At the r2SCAN level, Rh2MoTi3 (10-10) (space group No. 164) (thickness t = 3.8 Å) shows a work function of 3.90 eV.

At the LDA level, a thin film exposing the (11-20) face of NiCo2Si3 (approximately 8 Å thick, {110} in cubic notation, with palladium replacing the outermost cobalt) shows a work function of 5.01 eV.

At the PBEsol level, Bi2ZnSr6 (10-10) (space group No. 189) (thickness t = 22.9 Å) shows a work function of 2.54 eV.

According to HSE06, the neutral V_S defect (site 5 of 8) in a sheet of Sn2NbHfS8 (36-atom supercell) (remark: doubtful) has a work function of 5.42 eV.

According to r2SCAN, MnY6As2 (10-10) (space group No. 189) (thickness t = 6.7 Å) has a work function of 3.05 eV.

At the r²SCAN+SOC level, TiZrN (001) (space group No. 12) (thickness t = 14.8 Å) shows a work function of 3.75 eV.

At the r2SCAN level, a thin film exposing the (0001) face of Rh2Sc3 (thickness of about 11 Å, with substitution of the outermost Sc by Zr) shows a work function of 2.75 eV.

According to N12, Sn4Cu (101) (space group No. 125) (thickness t = 4.3 Å) has a work function of 3.97 eV.

According to HSE06, AlIn2Zr3 (110) (space group No. 123) (thickness t = 6.5 Å) has a work function of 3.90 eV.

According to LDA, the (110) surface of PdAl4Si (space group I41/amd) (10.5 Å film) has a work function of 4.57 eV.

At the rev-vdW-DF2 level, SrBaGe3 (001) (space group No. 63) (thickness t = 8.4 Å) shows a work function of 3.27 eV.

At the BEEF-vdW level, In2NiPt3La2 (11-20) (space group No. 156) (thickness t = 11.4 Å) shows a work function of 3.63 eV.

According to LDA, a thin film exposing the (110) face of SnIrHf (around 9 Å in thickness) has a work function of 4.37 eV.

At the r2SCAN level, Ir2Lu5 (001) (space group No. 15) (thickness t = 10.4 Å) shows a work function of 3.33 eV.

According to BEEF-vdW, Co5GeSi4 (110) (space group No. 83) (thickness t = 13.6 Å) has a work function of 4.82 eV.

According to HSE06, Rh2Zr (100) (space group No. 62) (thickness t = 5.5 Å) has a work function of 3.74 eV.

According to optB88-vdW, the (100) surface of SrCo2Ga2 (space group P4/nmm) (4.2 Å film) has a work function of 2.39 eV.

At the HSE06 level, Pd3Co5 (11-20) (space group No. 156) (thickness t = 5.2 Å) (remark: doubtful: the run may have ended in a false, metastable or unconverged electronic or spin state) shows a work function of 4.47 eV.

According to r2SCAN, SnPd4Y2 (10-11) (space group No. 166) (thickness t = 7.7 Å) has a work function of 3.23 eV.

At the PBEsol level, Zr3Sc2N4 (10-10) (space group No. 164) (thickness t = 8.3 Å) shows a work function of 3.53 eV.

At the PBEsol level, CuPrSb2 (100) (space group No. 129) (thickness t = 4.3 Å) shows a work function of 3.76 eV.

At the HSE06 level, TaWVC3 (11-20) (space group No. 156) (thickness t = 6.1 Å) shows a work function of 4.43 eV.

At the r²SCAN+D3(BJ)-ATM level, an ultrathin sheet of Sn2TaS4Se2 (space group No. 12) (layer number N = 1) shows a work function of 5.43 eV.

At the PBEsol level, a (110) film of Ta4Rh (about 10 Å thick ({310} on the underlying cubic axes), with V for the outermost Ta) shows a work function of 4.07 eV.

At the PBEsol level, Zn4Sc5La (101) (space group No. 123) (thickness t = 9.8 Å) shows a work function of 3.58 eV.

According to HSE06, GaAu5Sr (100) (space group No. 119) (thickness t = 7.1 Å) has a work function of 4.41 eV.

At the PBEsol level, a thin film exposing the (001) face of Zr8Sc (thickness of about 9 Å, with substitution of the outermost Sc by Y) shows a work function of 3.84 eV.

According to BLYP, RhIr3 (100) (space group No. 139) (thickness t = 3.8 Å) has a work function of 4.93 eV.

At the PBEsol level, GaPtCoTi (100) (space group No. 119) (thickness t = 7.7 Å) shows a work function of 4.35 eV.

According to LDA, a thin film exposing the (10-10) face of InRh2Ba (thickness: approx. 12 Å, indexing: ordered cell, substitution: Ir for outermost Rh) has a work function of 2.83 eV.

According to r2SCAN, InZr6C (11-20) (space group No. 148) (thickness t = 12.8 Å) has a work function of 3.47 eV.

According to LDA, the Bi_Se defect (3-fold site) in a sheet of SbSe2 (on 1 of 48 sublattice sites) (remark: doubtful) has a work function of 5.09 eV.